Simulation summary

compound & system & method & remark & result \\
\hline
amorphous In-Zn oxide (In:Zn = 1:5) & O atom (bonded to 4 Zn at 1.92 to 2.12 Å), defect-free, quenched sample 6 & DFT (r2SCAN) & such values missed their lab check; a learned potential made the glass; the sign means little, as η is near 1 & ¹⁷O QCC (C_Q) -2.07 MHz; EFG asymmetry parameter η 0.97 \\
CH3CH2OH on Cp-precovered Ir(111) (1.9 Cp/nm²) & A = 1.61 nm² & rev-vdW-DF2 & this method missed its lab check on clean surfaces; the layer has a lower arrangement that the search missed & Ead (negative = bound) -0.68 eV \\